Simulation summary

Task: estimate the AM05 result for BaSi₂ in P6/mmm, no. 191.
Answer: mean density of states in a window of roughly ±0.2 eV centred on E_F 0.582 states/eV per atom and average electron speed at the Fermi level 5.530 10⁵ m/s